Calculated properties

MoZrW₂C₄ (No. 10) by HSE06 => calculated electronic band gap 0.00 eV
C₄H₇BrINTe₂ (No. 9), uniaxial strain ∥ [001]: +1% by PBE0-1/3 => calculated direct band gap 4.064 eV
MgZn3TeSe3 (Cm) by PET-OMAD-S (machine-learned potential) => bulk modulus B0 53 GPa
MgZrPt₄Ga₂ (No. 38), +1% biaxial strain parallel to (001) by PBEsol => V/N 16.3 Å3/atom
Mg₂Pd₅Ag₃Au₂ (No. 8), under 5 GPa pressure by HSE06 => DOS within ~0.4 eV of EF 0.245 states/eV per atom
anti-Ruddlesden–Popper Ca₄Bi₂O by vdW-DF-C09 => hole effective mass mh* harmonically averaged over directions 0.184 m₀
LuFeNO (No. 123) by r2SCAN => elastic stiffness coefficient c11 250.1 GPa, elastic stiffness coefficient c12 83.20 GPa, elastic stiffness coefficient c13 108.4 GPa, elastic stiffness coefficient c33 479.8 GPa, maximum local spin moment 3.515 μ_B
Sc₃AlN₄ (No. 166) by SevenNet-0 (machine-learned potential) => total-energy difference E − E(ordered P2/m) -24.87 meV atom⁻¹